Calculated properties

Q: What does a mean-field microkinetic model on r2SCAN+rVV10//rev-vdW-DF2 (worse than guessing on published processes) give for thermal atomic layer deposition of MoSi2 from MoF5 followed by SiCl4 and then H2 on the Mo/Si-terminated (110) surface of tetragonal MoSi2 (doses: 10 Pa for 2 s then 100 Pa for 10 s then 100 Pa for 10 s, with 5 s purges) (remark: this model missed its lab check; growth from the precursor alone may be false; no growth of MoSi2; that may be false, as this functional puts deposition too far uphill)?
A: The net Mo loading per cycle at T = 100 °C is 0.00 atoms/nm² and the net Si loading per cycle at T = 100 °C is 0.028 atoms/nm².